Calculated properties

formula; functional; remark; result
HfAlSiLaON glass (12.6 at.% Hf, 11.5 at.% Al, 10.7 at.% Si, 2.2 at.% La, 54.8 at.% O and 8.2 at.% N); r²SCAN with HSE06's shift; a learned potential made the glass; "calculated Tauc gap energy ET 5.053 eV; refractive index at 633 nm 1.870"
Te-Sb-Si glass (33 at.% Sb and 32 at.% Si, balance Te); r²SCAN with HSE06's shift; "a learned potential made the glass; this method failed a lab check: Tauc gap, between like materials"; calculated Tauc gap energy ET 0.496 eV
SiBON glass (23.7 at.% Si, 12.2 at.% B, 60.9 at.% O and 3.2 at.% N); r²SCAN with HSE06's shift; a learned potential made the glass; "calculated Tauc gap energy ET 6.875 eV; refractive index at 633 nm 1.485"
aluminum hafnium silicon scandium oxide glass (Al0.32Hf0.31Si0.26Sc0.11O1.785); r²SCAN with HSE06's shift; a learned potential made the glass; "calculated Tauc gap energy ET 5.940 eV; refractive index at 633 nm 1.814"
As-Ge-Se glass (31 at.% Ge and 31 at.% Se, balance As); r²SCAN with HSE06's shift; "a learned potential made the glass; this method failed a lab check: Tauc gap, between like materials"; calculated Tauc gap energy ET 0.830 eV
SiBaON glass (37.2 at.% Si, 6 at.% Ba, 9.7 at.% O and 47.1 at.% N); r²SCAN with HSE06's shift; a learned potential made the glass; "calculated Tauc gap energy ET 4.490 eV; refractive index at 633 nm 1.934"
amorphous La37Ti32Zr31 oxide; r²SCAN with HSE06's shift; a learned potential made the glass; "calculated Tauc gap energy ET 4.653 eV; refractive index at 633 nm 2.137"
Ge-Se-As glass (37 at.% Se and 24 at.% As, balance Ge); r²SCAN with HSE06's shift; "a learned potential made the glass; this method failed a lab check: Tauc gap, between like materials"; calculated Tauc gap energy ET 0.661 eV
SiSrON glass (35.9 at.% Si, 6.8 at.% Sr, 14.9 at.% O and 42.4 at.% N); r²SCAN with HSE06's shift; a learned potential made the glass; "calculated Tauc gap energy ET 4.364 eV; refractive index at 633 nm 1.905"
amorphous La31Al30Zr30Nb9 oxide; r²SCAN with HSE06's shift; a learned potential made the glass; "calculated Tauc gap energy ET 4.882 eV; refractive index at 633 nm 2.003"
silicon magnesium oxide glass (Si0.54Mg0.46O1.54); r²SCAN with HSE06's shift; a learned potential made the glass; "calculated Tauc gap energy ET 5.900 eV; refractive index at 633 nm 1.573"
Se-Sb-Ge glass (33 at.% Sb and 10 at.% Ge, balance Se); r²SCAN with HSE06's shift; "a learned potential made the glass; this method failed a lab check: Tauc gap, between like materials"; calculated Tauc gap energy ET 1.313 eV
amorphous Si79Al21 oxynitride with 62% N; r²SCAN with HSE06's shift; a learned potential made the glass; "calculated Tauc gap energy ET 4.956 eV; refractive index at 633 nm 1.854"
AlZrHfON glass (22.4 at.% Al, 11.4 at.% Zr, 6.9 at.% Hf, 37.3 at.% O and 21.9 at.% N); r²SCAN with HSE06's shift; a learned potential made the glass; "calculated Tauc gap energy ET 3.736 eV; refractive index at 633 nm 2.155"
silicon lithium magnesium oxide glass (Si0.64Li0.19Mg0.17O1.545); r²SCAN with HSE06's shift; a learned potential made the glass; "calculated Tauc gap energy ET 6.383 eV; refractive index at 633 nm 1.526"
Te-Ge-Sb glass (27 at.% Ge and 22 at.% Sb, balance Te); r²SCAN with HSE06's shift; "a learned potential made the glass; this method failed a lab check: Tauc gap, between like materials"; calculated Tauc gap energy ET 0.495 eV